DFT results

We ran transition-state theory on optB88-vdW//r2SCAN+rVV10 (no better than guessing on published processes) on the initial uptake of tricarbonyl(trimethylenemethane)ruthenium after the inhibitor acetylacetone (enol) (100 Pa; a layer with a one-molecule gap in each cell wherever it stays) on bare Ru(0001) vs. methylated a-SiO₂ as a SiOCH model (2.8 nm⁻² Si-CH₃, 1.4 nm⁻² OH) (precursor at 10 Pa) (remark: r2SCAN+rVV10 missed its lab check on sticking probabilities; first steps on ideal surfaces, not a film's selectivity; one patch of a glass that a learned potential made; the limits are for a further step that takes 1 s or no time; the slab may have a lower form; this approach missed its lab check on selectivity; uptake on Ru(0001) is rough; uptake on SiOCH may be too low) and found that its lower bound on the uptake rate on Ru(0001) relative to that on SiOCH at 250 °C, as log10 is 7.0, its lower bound on the uptake rate on Ru(0001) relative to that on SiOCH at 350 °C, as log10 is 5.9, its upper bound of log_10(r_Ru(0001)/r_SiOCH), r = uptake rate, at 250 °C is 8.6 and its upper bound of log_10(r_Ru(0001)/r_SiOCH), r = uptake rate, at 350 °C is 9.5.